DFT results

Crystal, Symmetry, Case, Method, Remark, Result, lab value
Zr4CdSiC2, P-6m2, -, SevenNet-0 (machine-learned potential), -, formation energy -0.71 eV/atom, -
NiAs-type MgO, P63/mmc, -, PBEsol, -, lowest optical phonon at the zone centre (negative if imaginary) 181.4 cm⁻¹; mean lattice thermal conductivity at 300 K 32.18 W/(m K); lattice thermal conductivity across the c axis at 300 K 28.57 W/(m K); lattice thermal conductivity along the c axis at 300 K 39.41 W/(m K); mean lattice thermal conductivity at 300 K with a single isotope of each element 34.69 W/(m K), "MgO (Fm-3m): thermal conductivity 36 W/(m K) (approximate value); MgO (cubic, Fm-3m): thermal conductivity 37.7 W/(m K) (311 K), thermal conductivity 36 W/(m K)"
AlCu2Rh, "P4/mmm, No. 123", -, MACE-MPA-0 (machine-learned potential), without LO-TO splitting, highest zone-center phonon 285 cm-1, -
Zn6S5O, "Pm, No. 6", -, PBEsol, -, longitudinal speed of sound in a polycrystal 5.421 km/s; transverse speed of sound in a polycrystal 2.786 km/s; elastic Debye temperature 355.6 K, -
Cr6Ta3ZrHf2, "Cmmm, No. 65", -, PET-OMat-S (machine-learned potential), -, shear modulus (Hill average) 48.49 GPa; Young's modulus (Hill average) 130.7 GPa; Poisson's ratio (Hill average) 0.347; longitudinal speed of sound in a polycrystal 4.285 km/s; transverse speed of sound in a polycrystal 2.072 km/s; elastic Debye temperature 275.4 K, -
LaSc5Al4, P4/mmm, -, r2SCAN, -, formation energy -0.38 eV/atom, -
AlAuHf, "P63/mmc, No. 194", -, SevenNet-l3i5 (machine-learned potential), -, bulk modulus 148 GPa, -
Cu2Ba2STeSe, "Cm, No. 8", ε_biax = +2% in the (001) plane, PBEsol, -, volume 25.3 Å³/atom, -
2H-GaS, -, starting from the P63/mmc structure, r2SCAN+D4, -, energy relative to the R-3m structure -4.86 meV/atom, -
Re9CN2, "P-62m, No. 189", -, PET-OMAD-S (machine-learned potential), -, transverse speed of sound in a polycrystal 3.195 km/s; elastic Debye temperature 461.3 K, -
W4MoTa3, "Cmmm, No. 65", -, optB88-vdW, doubtful: it includes the strain energy of another functional's geometry, formation energy -0.10 eV/atom, -
CdCN2, "I-42d, No. 122", ε_biax = -0.75% in the (100) plane, HISS, -, "computed smallest direct gap 4.853 eV; energy relative to the unstrained cell 0.409 meV/atom; mean in-plane stress, positive in tension -0.520 GPa", -
Ti2ScN3, "Immm, No. 71", -, HSE06, -, computed band gap 0.00 eV, -
NaLaOTe, "P4/nmm, No. 129", -, DD-RSH-CAM+SOC, -, computed smallest direct gap 3.385 eV, -
TiTaNb2N4, P4mm, -, r2SCAN, -, formation energy -1.31 eV/atom, -
ScBe5, "P6/mmm, No. 191", -, PBEsol, -, density of states within about 0.2 eV of the Fermi level 0.283 states/eV per atom; shear modulus (Hill average) 105.8 GPa; Young's modulus (Hill average) 241.0 GPa; elastic constant C11 224.5 GPa; elastic constant C12 66.33 GPa; elastic constant C13 36.09 GPa, -
LaFrO2, "P63/mmc, No. 194", -, PBEsol, doubtful, hole mass (harmonic mean over directions) 1.122 m_e, -
Y2BiO2, I4/mmm, +1.5% uniaxial strain along [100], mBEEF, doubtful, energy relative to the unstrained cell 0.656 meV/atom, -
chalcopyrite AlAgS2, -, -, r2SCAN, doubtful, mean lattice thermal conductivity at 300 K 1.236 W/(m K); lattice thermal conductivity across the c axis at 300 K 1.254 W/(m K); lattice thermal conductivity along the c axis at 300 K 1.201 W/(m K); mean lattice thermal conductivity at 300 K with a single isotope of each element 1.241 W/(m K), -
HfAg3NaSe4, "P-43m, No. 215", -, G0W0+BSE, -, refractive index at 589 nm with excitons 2.539, -
Cu2HgTiS4, I-42m, -, PET-OMAD-S (machine-learned potential), without LO-TO splitting, highest zone-center phonon 412 cm-1, -
Rb2TeBr5Cl, "I4, No. 79", -, SevenNet-l3i5 (machine-learned potential), -, formation energy -1.18 eV/atom, -
Mo3Nb2Ti, "Cmm2, No. 35", ε_biax = +2.4% in the (100) plane, r2SCAN, -, longest distance from Mo to its first shell of neighbours 3.286 Å; strain normal to the (100) plane -1.874 %, -
MoNiGa, I4mm, -, MACE-MPA-0 (machine-learned potential), -, formation energy -0.14 eV/atom, -